Simulation summary

DFT (r2SCAN) predicts that trigonal As1 Ga1 In1 N1 (#156) has an electronic DOS in a window of about ±0.2 eV centered on the Fermi energy of 0.081 states/eV per atom.
DFT (PBEsol) gives a (100)-oriented tetragonal LaC₂ surface (9.7 Å film) an electronic DOS in a window of about ±0.2 eV centered on the Fermi energy of 0.346 states/eV per atom.
DFT (r2SCAN) gives the (001) surface of In (I-43d) (3.9 Å film) an electronic DOS in a window of about ±0.2 eV centered on the Fermi energy of 0.934 states/eV per atom.
DFT (PBEsol) predicts that a (101)-oriented tetragonal TiH₂ surface (10.1 Å film) has an electronic DOS in a window of about ±0.2 eV centered on the Fermi energy of 0.526 states/eV per atom.
DFT (PBEsol) predicts that a (001)-oriented tetragonal Ge2 Ir1 Ni1 Pd2 surface (#115) (12.7 Å film) has an electronic DOS in a window of about ±0.2 eV centered on the Fermi energy of 0.479 states/eV per atom.
optB86b-vdW gives a (001) film of Cd (about 11 Å thick, with Zn for the outermost Cd) an electronic DOS in a window of about ±0.2 eV centered on the Fermi energy of 0.455 states/eV per atom.
DFT (PBE) gives a (110)-oriented monoclinic Ni3 Sb2 Sn2 surface (#12) (11.3 Å film) an electronic DOS in a window of about ±0.2 eV centered on the Fermi energy of 0.357 states/eV per atom.
r2SCAN+D3(BJ) gives a sheet of monoclinic Mo1 Se4 Ta1 (#8) (2 layers) an electronic DOS in a window of about ±0.2 eV centered on the Fermi energy of 0.520 states/eV per atom.
DFT (r2SCAN) predicts that a (110) film of Mo (about 9 Å thick, with W for the outermost Mo) has an electronic DOS in a window of about ±0.2 eV centered on the Fermi energy of 0.696 states/eV per atom.
DFT (PBEsol) predicts that a (112̄0) slab of mäkinenite (NiSe) (4.9 Å film) has an electronic DOS in a window of about ±0.2 eV centered on the Fermi energy of 0.720 states/eV per atom.
RPBE gives a (001)-oriented rutile VO₂ surface (4.3 Å film) an electronic DOS in a window of about ±0.2 eV centered on the Fermi energy of 0.349 states/eV per atom, a spin polarization around the Fermi energy of 94.77 % and a largest on-site spin moment of 0.881 μB.
DFT (PBE) gives a (110)-oriented monoclinic Nb₆C₅ surface (#12) (9.1 Å film) an electronic DOS in a window of about ±0.2 eV centered on the Fermi energy of 0.517 states/eV per atom.
DFT (PBE) gives a (110) film of TiTaSi4 (about 8 Å thick (on the ordered crystal's own axes), with Ge for the outermost Si) an electronic DOS in a window of about ±0.2 eV centered on the Fermi energy of 0.527 states/eV per atom.
PBE+rVV10L gives a (001)-oriented cubic B12 La1 surface (#225) (7.6 Å film) an electronic DOS in a window of about ±0.2 eV centered on the Fermi energy of 0.418 states/eV per atom.
DFT-LDA gives monoclinic As4 I3 P3 (#8) an electronic DOS in a window of about ±0.2 eV centered on the Fermi energy of 0.347 states/eV per atom.
DFT (r2SCAN) gives a (010)-oriented monoclinic C3 Mo2 W1 surface (#8) (5.8 Å film) an electronic DOS in a window of about ±0.2 eV centered on the Fermi energy of 0.490 states/eV per atom.
DFT (PBE) gives a (001)-oriented rocksalt TiN surface (#225) (6.4 Å film) an electronic DOS in a window of about ±0.2 eV centered on the Fermi energy of 0.401 states/eV per atom.
DFT (PBEsol) gives a (111)-oriented L12 Zr₃Al surface (5.1 Å film) an electronic DOS in a window of about ±0.2 eV centered on the Fermi energy of 1.992 states/eV per atom.
DFT (PBE) gives the (101) surface of Ni2B (I4/mcm) (4.9 Å film) (remark: doubtful) an electronic DOS in a window of about ±0.2 eV centered on the Fermi energy of 0.553 states/eV per atom.
rSCAN gives the (0001) surface of hcp Rh (P63/mmc) (10.8 Å film) an electronic DOS in a window of about ±0.2 eV centered on the Fermi energy of 1.631 states/eV per atom.
DFT (PBEsol) predicts that rhombohedral C1 Ge1 Sn2 (#160) has an electronic DOS in a window of about ±0.2 eV centered on the Fermi energy of 0.200 states/eV per atom and a mean magnitude of the group velocity on the Fermi surface of 4.360 10⁵ m/s.
DFT (PBE) predicts that a (110)-oriented CsCl-type PdCu surface (10.5 Å film) (remark: doubtful) has an electronic DOS in a window of about ±0.2 eV centered on the Fermi energy of 0.659 states/eV per atom.
DFT-LDA gives the (100) surface of CaBGeP (P4/nmm) (4.0 Å film) (remark: doubtful) an electronic DOS in a window of about ±0.2 eV centered on the Fermi energy of 0.258 states/eV per atom.
DFT (PBEsol) gives a (101) film of Fe1 Mn1 (about 8 Å thick ({111} on the underlying cubic axes), with Co for the outermost Mn) (remark: doubtful: the cells may be in different spin or electronic states, so their differences needn't come from the stated change) an electronic DOS in a window of about ±0.2 eV centered on the Fermi energy of 1.392 states/eV per atom.